Compound; Symmetry; Case; Functional; Result
WSBr; F-43m, No. 216; Te_Br defect, doped with 12.5% tellurium; DFT-PBE; "a 10.11 Å; doped-site bond distance d_avg, averaged over the 3 nearest neighbours 2.817 Å; relative change in volume per atom 1.338 %"
K2CaC2O6; R-3m, No. 166; Sr_K defect, 1 out of 8; DFT-r2SCAN; "a 5.355 Å; cell parameter along the c axis 18.18 Å; doped-site bond distance d_avg, averaged over the 9 nearest neighbours 2.717 Å; relative change in volume per atom -0.356 %"
B2Si13Sn15; Cm; close pair; DFT-r2SCAN; "a 7.263 Å; b-axis length 12.58 Å; cell parameter along the c axis 17.12 Å; shortest B···B pair distance d_min 3.967 Å"
KFeF3; I4/mcm, No. 140; -; DFT-PBEsol; "a 5.776 Å; cell parameter along the c axis 8.168 Å"
RuO2; I41/amd, No. 141; Sb_Ru defect, doped with 10% antimony; DFT-PBEsol; "a 3.834 Å; cell parameter along the c axis 9.805 Å; doped-site bond distance d_avg, averaged over the 6 nearest neighbours 2.046 Å; relative change in volume per atom 1.466 %"
ordered AlTe0.5Se0.5; R3m, No. 160; -; PBE+D3(BJ); "a 3.901 Å; cell parameter along the c axis 24.93 Å; density ρ 3.950 g cm⁻³; mean nearest-neighbor separation 2.549 Å; average layer-to-layer distance 8.309 Å"
MoReS2Te2; Imm2, No. 44; Sb_Re defect, 1 out of 4; DFT-r2SCAN; "a 7.508 Å; b-axis length 7.330 Å; cell parameter along the c axis 10.34 Å; doped-site bond distance d_avg, averaged over the 3 nearest neighbours 2.707 Å; relative change in volume per atom 6.618 %"
ordered Ge0.625Si0.375; P3m1, No. 156; -; DFT-r2SCAN; "a 3.935 Å; cell parameter along the c axis 12.92 Å"
InGaAlAs3; P3m1, No. 156; -; DFT-PBEsol; "a 4.109 Å; cell parameter along the c axis 10.08 Å"
WSeTe; P-6m2, No. 187; As_Se defect, 1 out of 8; rev-vdW-DF2; "a 3.426 Å; cell parameter along the c axis 13.40 Å; doped-site bond distance d_avg, averaged over the 3 nearest neighbours 2.559 Å; relative change in volume per atom -0.917 %"
ZnGeCl6; -; sheet; DFT-PBE; "a 6.194 Å; mean nearest-neighbor separation 2.354 Å; geometric thickness (center to center of the outermost atoms) 2.723 Å; mean Ge–neighbor distance (6 nearest neighbors) 2.336 Å"
C54 TiSi2; Fddd; Nb substituting for Ti, 1 in 12; DFT-PBE; "a 4.812 Å; b-axis length 8.272 Å; cell parameter along the c axis 8.570 Å; doped-site bond distance d_avg, averaged over the 10 nearest neighbours 2.706 Å; relative change in volume per atom 0.331 %"